Computed values

Compound & Symmetry & Method & Result & experiment \\
\hline
HfMoO$_7$Te & P-3 & DFT-HSE06 & computed lowest direct bandgap 5.14 eV & - \\
Zn$_2$P$_2$S$_6$ & R-3 & r²SCANh & computed lowest direct bandgap 3.61 eV; density 3.08 g/cm3 & Zn2P2S6 (monoclinic, C2/m): density = 3.18 g/cm³ \\
SrTl$_2$Te$_4$ & Cccm & DFT-HSE06 & computed lowest direct bandgap 0.80 eV & - \\
CsCuZn2Se3 & P2221 & DFT-HSE06 & computed lowest direct bandgap 2.84 eV & - \\
SnSrBaO$_4$ & P4/nmm & DFT-HSE06 & computed lowest direct bandgap 4.85 eV; density 6.22 g/cm3; energy above the convex hull of competing phases 7 meV atom⁻¹ & - \\
U$_2$KO$_6$ & P2$_1$2$_1$2$_1$ & r²SCAN+U & computed lowest direct bandgap 1.47 eV & - \\
rhombohedral MgZr(BO3)2 & R-3 & DFT-HSE06 & computed lowest direct bandgap 6.22 eV; density 3.91 g/cm3 & - \\
NaMnO2 & I41/amd & r²SCANh & computed lowest direct bandgap 2.31 eV; density 4.46 g/cm3 & NaMnO2 (β, Pmmn): density = 4.2 g/cm³ \\